Computed values

gaseous HfF4(NHMe2) (name: (dimethylamine)tetrafluorohafnium) was studied in ωB97M-V//ωB97X-D3(BJ) (remark: the ion is at best metastable), where its Hf 5d share of the extra electron's orbital in the relaxed anion equals 37 %, its Hf 6s share of the extra electron's orbital in the relaxed anion equals 29 %, its F 2p share of the extra electron's orbital in the relaxed anion equals 4 %, its share of the extra electron's orbital in the relaxed anion that lies outside the free atoms' occupied shells equals 23 % and its root-mean-square radius of the extra electron's orbital in the relaxed anion equals 2.4 Å.
the bimolecular metathesis of gaseous Si(CH3)3(N(CH3)2) and Si2H6 to gaseous SiH(CH3)2(N(CH3)2) and CH3SiH2SiH3 was studied in ωB97X-D3(BJ), where its Si-H distance (new bond in the first product) equals 1.49 Å, its Si-H Mayer bond order (new bond in the first product) equals 0.94, its Hirshfeld charge on the Si in the first product equals 0.39 e, its Si-C distance (new bond in the second product) equals 1.88 Å, its Si-C Mayer bond order (new bond in the second product) equals 1.11 and its Hirshfeld charge on the Si at the reaction site in the second product equals 0.23 e.
Cd on Si's site in diamond cubic Si in Fd-3m (charge -1, spin 1/2, about Cs symmetry, nucleus: Si with 4 Si at 2.36 Å, 5.84 Å from the atom with the most spin, mean of 2 alike) was studied in HSE06 (remark: sensitive to the k-mesh; the isotropic part lacks core polarization), where its isotropic ²⁹Si hyperfine coupling a equals -7.82 MHz and its axial ²⁹Si hyperfine coupling b (A∥ = a + 2b) equals -1.92 MHz.
Within TASK on r²SCAN geometries, the F-43m InAs host with germanium incorporated at 3.12% of the indium lattice positions (5.6×10²⁰ cm⁻³) (periodically arranged neutral impurities, cell dimensions from r2SCAN+rVV10 for the undoped crystal, no spin-orbit interaction) (remark: the same calculation in HSE06 missed its lab check) is found to have a rise of the absorption edge (undoped host with as many electrons in rigid bands) of 1.381 eV, an optical effective mass (undoped host with as many electrons in rigid bands) of 0.263 m_e and a unscreened plasma energy (undoped host with as many electrons in rigid bands) of 1.71 eV.
Mo(CH2CHCHCH2)3 (g) + 3 CH3OH (g) = Mo (s) + 6 C2H4 (g) + 3 HCHO (g) was studied in ωB97M(2) with measured sublimation enthalpies (remark: the same calculation in ωB97M-V missed its lab check), where its reaction enthalpy at 298 K equals 2.86 eV.
Within scalar-relativistic Hartree-Fock, an isolated neutral S–Cr atom pair (lowest state found, referenced to the free atoms) (remark: not checked against measurements) is found to have an interaction energy (0.2 Å apart) of 7422.1 eV, an interaction energy (0.25 Å apart) of 4762.3 eV, an interaction energy (0.3 Å apart) of 3128.2 eV, an interaction energy (0.35 Å apart) of 2126.3 eV, an interaction energy (0.4 Å apart) of 1502.7 eV and an interaction energy (0.45 Å apart) of 1091.3 eV.
Within ωB97M-V//r²SCAN+rVV10, the reaction O-Zr(NEtMe)3* + H2O → O-Zr(NEtMe)2(OH)* + HNEtMe (co-reactant's ligand exchange; following O-H* + Zr(NEtMe)4 → O-Zr(NEtMe)3* + HNEtMe; the grafted Zr is bonded to two O of the surface) on hydroxylated monoclinic ZrO2(-111), with 4.5 bridging OH per nm² (1.33 nm² cell) (remark: r2SCAN+rVV10 missed its lab check on barriers; the barrier may be largely the molecule's release from another site) is found to have an activation barrier (from the adsorbed state) of 1.12 eV, a transition-state energy (relative to the separated reactants) of -0.10 eV and a reverse barrier (from the adsorbed products) of 0.79 eV.
Within r²SCAN+rVV10, an O vacancy near the interface of Si4O5N2 on Si(001) (0.8 Å into the amorphous Si4O5N2 from interface 1, total charge 0, reaction: among the atoms of Si-Si + H2, a step that breaks H-H and forms Si-H and Si-H) (remark: one path at one site in one model; a more direct path may be much lower; not checked against measurements) is found to have an energy of the transition state relative to the neutral site alone and H2 in the gas of 1.00 eV.
Rh2CaSi2 in I4/mmm (r²SCAN geometry) was studied in HSE06, where its mean Fermi velocity equals 8.48 ×10⁵ m/s.
the reaction Al(CH3)(Cp)* → Al(CH3)* + (Cp)* on Al/Co-terminated CoAl(110) was studied in optB88-vdW//rev-vdW-DF2 (remark: the same calculation in rev-vdW-DF2 missed its lab check), where its activation barrier from the adsorbed reactant equals 0.51 eV.
A Ta substitutional on Ga (Ta_Ga) in indium gallium zinc oxide (ZnInGaO4) in R3m (ordered model, q = +2, n_def = 1×10²⁰ cm⁻³, without phonon-carrier scattering) was studied in PBEsol (partly with r²SCAN force constants) + T-matrix and Boltzmann transport (remark: the same calculation in r2SCAN missed its lab check on dopants that give free carriers; the real, disordered material conducts heat much less well), where its mean phonon-defect scattering rate from the mass change alone (0.5 THz) equals 0.016 ns⁻¹, its mean phonon-defect scattering rate from the mass change alone (1 THz) equals 0.29 ns⁻¹, its mean phonon-defect scattering rate from the mass change alone (1.5 THz) equals 1.9 ns⁻¹, its mean phonon-defect scattering rate from the mass change alone (2 THz) equals 7.8 ns⁻¹, its mean phonon-defect scattering rate from the mass change alone (3 THz) equals 22 ns⁻¹ and its mean phonon-defect scattering rate from the mass change alone (4 THz) equals 41 ns⁻¹.
Within optB88-vdW//r²SCAN+rVV10, the reaction Hthd → thd* + H* (by O-H scission; Hthd = 2,2,6,6-tetramethyl-3,5-heptanedione (enol)) on amorphous HfO2 with 6.7 OH/nm² (A = 2.39 nm² per cell) (remark: r2SCAN+rVV10 missed its lab check on barriers; a lower path may exist; an unconfirmed saddle; one patch of a glass that a learned potential made; other bonds change too) is found to have an activation barrier (from the adsorbed state) of 0.00 eV and a transition-state energy (relative to the separated reactants) of -1.72 eV.
Within rev-vdW-DF2, SiCH3/IrSi(011), Si-terminated, axes b < a < c (remark: this method missed its lab check) is found to have a formation energy (against CH4(g), SiH4(g) and H2(g)) of -0.89 eV.
Within HSE06, a regular Ga-O bond near the interface of amorphous HfO2 on amorphous InGaZnO4 (1.4 Å into the amorphous InGaZnO4 from interface 1, total charge 0, reaction: among the atoms of Ga-O + HF, a step that breaks Ga-O, In-O, In-O, In-O, In-F, In-O, In-O, Zn-O, Zn-O, O-Hf, O-Hf and Hf-O and forms Ga-F, Ga-O, Ga-O, Ga-O, In-O, In-O, In-O, In-O, Zn-O, O-Hf, Hf-O, Hf-O and Hf-H) (remark: one path at one site in one model; a more direct path may be much lower; may include a change elsewhere in the stack; not checked against measurements) is found to have an energy of the transition state relative to the neutral site alone and HF in the gas of 0.48 eV.
Bis(ethylcyclopentadienyl)ruthenium adsorbed on a full inhibitor layer of (dimethylamino)trimethylsilane (bound by SiMe3(NMe2) + H* → SiC3H9* + C2H7N; 2.8 per nm²), less one molecule per cell, on Cu2O(100) model of the Cu native oxide, with 5.6 bridging OH sites per nm² (A = 1.43 nm² per cell) was studied in transition-state theory on rev-vdW-DF2//r²SCAN+rVV10 (remark: not checked against measurements; with estimated vibrations), where its Arrhenius activation energy of molecular desorption (250 °C) equals 0.61 eV, its log10 of the rate constant of molecular desorption in s⁻¹ (150 °C) equals 10.9 and its log10 of the rate constant of molecular desorption in s⁻¹ (250 °C) equals 12.3.
A surface W atom (bonded to 10 W, and to Si of the adsorbate; 0.1 Å above the adsorbate-free surface's top heavy atom; one of 2 alike) beside reacted SiCl4 (split into ClSi (on W) and 3 × Cl (on W)) on bare W(110) (coverage 0.88 per nm²) was studied in r²SCAN on r²SCAN+rVV10 geometries (remark: other products may be lower), where its Bader charge of W (ground state) equals 0.10 e and its Bader charge of W (with the core hole, counting its charge) equals -0.49 e.
SiH2(NEt2)2 adsorbed on α-cristobalite SiO2(101) with 4.9 single silanols per nm² (0.61 intact molecules per nm²) was studied in r²SCAN+rVV10, where its net Bader charge on the adsorbate equals 0.12 e and its vacuum level shift on adsorption equals -0.83 eV.
Within r²SCAN, an O atom (bonded to 2 In and 2 Zn; 2.70 Å from the defect) at an O vacancy (charge 0; the missing O was bonded to 2 In and 1 Zn; nearest metals In at 1.4 Å, In at 2.1 Å, Zn at 2.2 Å, In at 3.2 Å and Zn at 3.3 Å) in a-InGaZnO (In:Ga:Zn = 5:1:3) (remark: not checked against measurements; a learned potential made the glass; with the core hole its sign may differ) is found to have an initial-state O 1s binding-energy shift (relative to its element's mean in the defect-free film) of 0.07 eV and an initial-state O 1s binding-energy shift (relative to the same atom without the defect) of 0.23 eV.
The reaction MoOF3* + H2 → MoHOF2* + HF on β-Si3N4(0001) with 6.0 OH and 6.0 NH per nm², carrying the product of O-H* + MoOF4 → O-MoOF3* + HF (surface cell area 1.50 nm², p = 10 Pa) was studied in transition-state theory on r²SCAN+rVV10 (remark: not checked against measurements; the precursor's own reaction is doubtful; the slab has a lower form), where its log10 of the rate constant of desorption of the gaseous product in s⁻¹ (250 °C) equals 9.6 and its log10 of the reaction probability per collision (250 °C) equals -18.1.
a 5-layer stack of MoS2 in AbA BcB AbA BcB CaC stacking (bottom-up stacking notation, uppercase anions) was studied in HSE06 on r²SCAN+rVV10 geometries (remark: not checked against measurements), where its conduction band minimum relative to the vacuum above (at K) equals -4.320 eV, its share of the conduction band minimum on layer 1 from the bottom equals 0.00 %, its share of the conduction band minimum on layer 2 from the bottom equals 0.00 %, its share of the conduction band minimum on layer 3 from the bottom equals 100 %, its share of the conduction band minimum on layer 4 from the bottom equals 0.00 % and its share of the conduction band minimum on layer 5 from the bottom equals 0.00 %.
A Ga atom (neighbours O at 1.89, 1.89 and 1.90 Å; H at 1.57 Å; nearest metal Zn at 2.97 Å; 1.57 Å from the defect) at an O vacancy holding two H (charge +2; as one H on metal and a hydroxyl; the missing O was bonded to 3 In and 1 Ga; nearest metals Ga at 1.8 Å, In at 2.3 Å, In at 2.5 Å, In at 2.5 Å and Ga at 3.6 Å) in amorphous In-Ga-Zn oxide (In:Ga:Zn = 2:1:2) was studied in LAK on r²SCAN geometries (remark: such values missed their lab check; a learned potential made the glass), where its quadrupole coupling C_Q of ⁷¹Ga equals -15.8 MHz and its field-gradient asymmetry η equals 0.58.
Within r²SCAN, rhodium (Rh) in Fm-3m (relaxed [111] tensile loading at a fixed hydrostatic pressure of −2 GPa, stress and strain measured from equilibrium at that pressure) (remark: run without spin, though a magnetic state lies lower at the highest stress; past the first instability in r2SCAN) is found to have a transverse strain (perpendicular to the load and to [1-10], at 10% tensile strain) of -1.6 %, a transverse strain (perpendicular to the load and to [1-10], at 12.5% tensile strain) of -1.9 %, a transverse strain (perpendicular to the load and to [1-10], at 15% tensile strain) of -2.2 %, a transverse strain (perpendicular to the load and to [1-10], at 17.5% tensile strain) of -2.5 %, a transverse strain (perpendicular to the load and to [1-10], at 20% tensile strain) of -2.7 % and a transverse strain (perpendicular to the load and to [1-10], at 22.5% tensile strain) of -3.0 %.
the aqueous cleavage of the Ti-O bond of Ti(OH)3-OSi(OH)3 (a cluster model of a silicate of Ti) by HCl (3 further explicit waters, etchant at 1 mol/L, its parts already together, a path on which the metal first binds the new group) was studied in PBE0-D3(BJ)/SMD//B3LYP-D4 (remark: this method missed its lab check; includes the metal's uptake of water; the metal may hold too few waters; forms with a further bridge, which can be much lower, were left out), where its Gibbs energy of the reactant complex relative to the separated reactants (25 °C) equals -15.9 kJ/mol, its Gibbs energy of the first transition state relative to the separated reactants (Ti-Cl forms, 25 °C) equals -5.4 kJ/mol, its Gibbs energy of the first intermediate relative to the separated reactants (with the bond whole and a new group other than water on the metal, 25 °C) equals -16.9 kJ/mol, its Gibbs energy of the second transition state relative to the separated reactants (H transfer, 25 °C) equals 8.4 kJ/mol, its Gibbs energy of the second intermediate relative to the separated reactants (with the bond whole and a new group other than water on the metal, 25 °C) equals 5.9 kJ/mol and its Gibbs energy of the third transition state relative to the separated reactants (Ti-O breaks, 25 °C) equals 18.1 kJ/mol.
The reaction Cl* → Cl(g) (desorption of a radical) at a surface As atom on otherwise clean GaAs(001)-c(4×4)β (a neighbouring As bears nothing, the dimer is the middle one of its block, 1.28 nm² cell) was studied in r²SCAN+rVV10 (remark: not checked against measurements; the surface rearranged as it relaxed), where its desorption energy equals 1.94 eV.
Within r²SCAN, an In atom (bonded to 5 O; 3.00 Å from the defect) at an O vacancy holding one H (charge -1; as H on metal; the missing O was bonded to 4 In; nearest metals Ga at 1.7 Å, In at 1.7 Å, In at 1.8 Å, In at 3.2 Å and Zn at 3.6 Å) in a-InGaZnO (In:Ga:Zn = 4:1:1) (remark: not checked against measurements; a learned potential made the glass; it may ionize in a larger cell; metals trap two of the electrons, and in HSE06 such forms are almost never as stable as charge +1; without the cell's charged background, about 0.2 eV higher per unit of positive charge; with the core hole its sign may differ) is found to have an initial-state In 1s binding-energy shift (relative to its element's mean in the defect-free film) of 0.15 eV and an initial-state In 1s binding-energy shift (relative to the same atom without the defect) of -0.24 eV.
Within r²SCAN + T-matrix and Boltzmann transport, a Ta substitutional on B (Ta_B) in cubic boron phosphide (q = +2, Ta relaxed off-site, no electron–phonon scattering, defect density 1e20 cm⁻³) (remark: this method missed its lab check on dopants that give free carriers) is found to have a mean phonon-defect scattering rate from the mass change alone (1.5 THz) of 1.4 ns⁻¹, a mean phonon-defect scattering rate from the mass change alone (2 THz) of 6.4 ns⁻¹, a mean phonon-defect scattering rate from the mass change alone (3 THz) of 140 ns⁻¹, a mean phonon-defect scattering rate from the mass change alone (4 THz) of 690 ns⁻¹, a mean phonon-defect scattering rate from the mass change alone (6 THz) of 79 ns⁻¹ and a mean phonon-defect scattering rate from the mass change alone (8 THz) of 70 ns⁻¹.
A surface Al atom (bonded to 3 O, and to Cl of the adsorbate; 0.5 Å above the adsorbate-free surface's top heavy atom) beside the adsorbed product of the step SiMe3Cl → SiMe3* + Cl* on pristine (0001) facet of α-phase Al2O3 (surface coverage 0.73 nm⁻²) was studied in r²SCAN on r²SCAN+rVV10 geometries (remark: the product may have lower forms), where its Bader charge of Al (ground state) equals 2.47 e and its Bader charge of Al (with the core hole, counting its charge) equals 2.90 e.
A Zn atom (bonded to 4 O at 1.92 to 2.00 Å; 2.4 Å from the defect's centre; 0.4 Å into the amorphous InGaZnO4 from the interface) at an O vacancy with added 2 H (charge +2; 1.0 Å into the amorphous SiO2 from the interface) in a stack of amorphous SiO2 on amorphous InGaZnO4 was studied in PBEsol ΔSCF on HSE06 geometries (remark: atoms' shifts narrowly missed their lab check; one small model of the interface; includes a wider rearrangement of the stack), where its core-level Zn 2p binding-energy shift (relative to the mean line inside the amorphous InGaZnO4 without the defect) equals 0.56 eV, its initial-state part of the Zn 2p shift (relative to the mean line inside the amorphous InGaZnO4 without the defect) equals 0.39 eV and its final-state (screening) part of the Zn 2p shift (relative to the mean line inside the amorphous InGaZnO4 without the defect) equals 0.17 eV.
the aqueous conversion of [Y(C2O4)(H2O)7]⁺ (tricapped trigonal prismatic, singlet, ligand bound by 2 carboxyl O) to [Y(C2O4)(H2O)6]⁺ (square antiprismatic, singlet, ligand bound by 2 carboxyl O) (balanced by liquid water; ligand, in any protonation state: oxalate) was studied in PBE0-D3(BJ)/SMD//B3LYP-D4 with no outer waters (remark: not checked against measurements), where its standard Gibbs energy change at 25 °C equals -22.8 kJ/mol.
Within HSE06 on r²SCAN+rVV10 geometries, zincblende Al0.67Sc0.33N with 8.33% of the cations replaced by Be and 8.33% of the anions by O (fully relaxed, single Al28Sc16Be4N44O4 SQS) (remark: not checked against measurements) is found to have an energy relative to the wurtzite phase of 112.9 meV per formula unit.
Ge on Ni's site at the 1/2⟨110⟩ edge dislocation in Ni in Fm-3m (Burgers vector 1/2⟨110⟩, line along ⟨112⟩, glide plane (111), one defect per 8.7 Å of line) was studied in RPBE (remark: the same calculation in r2SCAN missed its lab check), where its binding energy to the dislocation (positive if they attract) equals 0.18 eV.
A substitutional Ga impurity (Ga_Ge) in diamond-cubic germanium (BTE-RTA, T = 300 K, q = -1, n_def = 1e20 cm⁻³, carrier-phonon scattering not included) was studied in r²SCAN + T-matrix and Boltzmann transport (remark: this method missed its lab check on dopants that give free carriers), where its phonon frequency (below which 50% of the heat is carried) equals 1.5 THz and its phonon mean free path (below which 50% of the heat is carried) equals 340 nm.